First-principles data

Calculations on Bi5O2S5 (C2/m, no. 12) with r2SCAN yield a K0 of 45 GPa.